Calculated properties

[DFT (PBE)] 2H-SiC: C33 = 533.3 GPa, C44 = 151.6 GPa, Poisson's ratio from the Hill-averaged bulk and shear moduli = 0.164, Vickers hardness predicted by an empirical model = 27.94 GPa, v_L (polycrystal) = 12.05 km/s, polycrystalline shear wave velocity = 7.639 km/s [measured: SiC (phase not stated): Poisson's ratio 0.17 (dense ceramic), Knoop hardness 2600 kgf/mm² (298 K), longitudinal speed of sound 12099 m/s (ceramic), transverse speed of sound 7485 m/s (ceramic)]
[MS2] Na₂AgInP₂ (space group P4̄m2, tetragonal): formation enthalpy = -0.27 eV/atom
[DFT (r2SCAN)] Pd₃ZnO₄ (space group Pm3̄n, cubic): atomic volume = 11.5 Å^3/atom
[DFT (PBEsol)] MgTa₂O₆ (space group Cmmm, orthorhombic): formation enthalpy = -2.91 eV/atom
[CHGNet 0.3.0 (machine-learned potential)] hexagonal Li₃P, under biaxial strain of +2% in the (0001) plane: lowest zone-center optical phonon frequency (negative if imaginary) = 112.7 1/cm
[DFT (r2SCAN)] WRu (space group R3̄m, rhombohedral): density of states within about 0.4 eV of the Fermi energy = 0.879 states/eV per atom
[DFT (PBE)] MnAuAl₄ (space group I422, tetragonal): density of states within about 0.2 eV of the Fermi energy = 0.412 states/eV per atom, largest local magnetic moment (spin contribution) = 2.132 μ_B
[DFT (r2SCAN)] ordered W₀.₅Mo₀.₅N (space group Cc, monoclinic): cell length a = 5.739 Å, lattice parameter b = 10.04 Å, cell parameter along the c axis = 5.659 Å, density = 12.54 g cm⁻³, mean nearest-neighbor separation = 2.156 Å, lattice parameter β (conventional cell) = 90.00 degrees
[rVV10] PbHgTe₂ (space group P3m1, trigonal): formation enthalpy = -0.07 eV/atom
[DFT (PBEsol)] Ge₂Si₅ (space group Cm, monoclinic), P = 3 GPa: atomic volume = 20.2 Å^3/atom
[DFT (PBE)] ordered Sb₀.₅P₀.₅As₂Ga₂ (space group Cm, monoclinic): atomic volume = 25.0 Å^3/atom
[DFT (r2SCAN)] CuAl₃ (space group C2/m, monoclinic): polycrystalline shear wave velocity = 3.343 km/s, Debye temperature from elastic constants = 454.6 K